Simulation summary

compound & symmetry & system & functional & computed absorber energy bandgap (E$_g$) in the photodiode [eV] \\
\hline
Sr3PbS4 & Pm-3m & wavelength: 580, thickness: 500, diameter: 5, bias: 0, gap: HSE06, bands: semilocal & HSE06, with r2SCAN's spin-orbit correction & 0.78 \\